Calculated properties

With r²SCAN, we obtain for Bi6Se4S2Te3 (P-1) a computed smallest direct gap of 1.301 eV. With MGGAC, we obtain for Sr2GeO2Te2 (C2/m, no. 12) (at 1.5 GPa) a computed smallest direct gap of 1.430 eV. Calculations on Cd3Hg2Se4Te (Imm2) with GW (G0W0@HSE06) yield a computed smallest direct gap of 0.697 eV. With LDA, we obtain for a two-dimensional crystal of InB3N2P2 a computed smallest direct gap of 1.467 eV. With HSE06, we obtain for RbNaPb2Bi2 (P3m1) a computed smallest direct gap of 0.503 eV. Calculations on rutile SnO2 (P4_2/mnm, no. 136) with GW (G0W0@PBEsol) yield a computed smallest direct gap of 2.682 eV. Experimentally, it has a band gap of 3.5 eV (approximate). Calculations on AuCuTl2I6 (I4/mmm, no. 139) with HSE06 yield a computed smallest direct gap of 1.191 eV. With HSE06, we obtain for CoRb3H6 (Fm-3m, no. 225) ((111)-plane biaxial strain: -1.2%) a computed smallest direct gap of 4.499 eV, a median energy of the optical transitions of 8.393 eV, an energy relative to the unstrained cell of 0.674 meV/atom and a mean in-plane stress, positive in tension of -0.528 GPa. With LMBJ, we obtain for scheelite WSrO4 ((110)-plane biaxial strain: -3.6%) a computed smallest direct gap of 5.529 eV. With GLLB-SC, we obtain for corundum-type In2S3 (under uniaxial strain of -0.5% in the [11-20] direction) a computed smallest direct gap of 1.802 eV. Measurements on unstrained In2S3 (β, I41/amd) find a smallest direct gap of 2.03 eV (300 K, optical). With TPSSh, we obtain for Sr3BaSeTe3 (Amm2, no. 38) ((010)-plane biaxial strain: -2%) a computed smallest direct gap of 2.239 eV. With r²SCAN+SOC, we obtain for half-Heusler SnPtTi a computed smallest direct gap of 1.575 eV. Calculations on In3AlY4O12 (P-1, no. 2) with GW (G0W0@r²SCAN) yield a computed smallest direct gap of 4.989 eV. With HSE06, we obtain for MgCd3S2Se2 (Cmmm, no. 65) a computed smallest direct gap of 0.595 eV. With GW (G0W0@r²SCAN), we obtain for La2PbI2 (R-3m) (+1% biaxial strain in the (001) plane, other dimensions held) a computed smallest direct gap of 0.997 eV and a median energy of the optical transitions of 2.650 eV. Calculations on Zn3Mg2S5 (Imm2, no. 44) (under uniaxial strain of -0.5% in the [010] direction) with PBEsol yield a computed smallest direct gap of 2.448 eV. Calculations on ZrPtS3Se (Pm) with PBE0 yield a computed smallest direct gap of 2.303 eV and a median energy of the optical transitions of 5.195 eV. With LDA, we obtain for TiSiO4 (I4_1/a, no. 88) a computed smallest direct gap of 2.495 eV. With PBEsol, we obtain for vacancy-ordered double perovskite Cs2TeBr6 (Fm-3m) (-0.75% uniaxial strain along [001]) a computed smallest direct gap of 2.185 eV. With HISS, we obtain for C16H6F4N2O2 (P2_1/c, no. 14) (at 2 GPa) a computed smallest direct gap of 1.909 eV. With HISS, we obtain for Pb2UP2O10 (C2/m) (remark: doubtful: it relaxed to a cell whose proportions differ from the given one's by over 8%) a computed smallest direct gap of 5.770 eV and a hole mass (harmonic mean over directions) of 2.445 m_e. Calculations on Cd2CaCs2Te4 (C2/m, no. 12) with SOGGA11-X yield a computed smallest direct gap of 3.735 eV. With HSE06, we obtain for Ba2SbBr (R-3m, no. 166) (fixed Ba2BiBr cell) a computed smallest direct gap of 1.762 eV, a shear modulus (Hill average) of 10.88 GPa, a Young's modulus (Hill average) of 27.38 GPa, an elastic constant C11 of 39.60 GPa, an elastic constant C12 of 13.35 GPa and an elastic constant C13 of 11.94 GPa. With mBJ, we obtain for SnMgP2O8 (C2/m, no. 12) ((010)-plane biaxial strain: +0.5%) a computed smallest direct gap of 4.906 eV.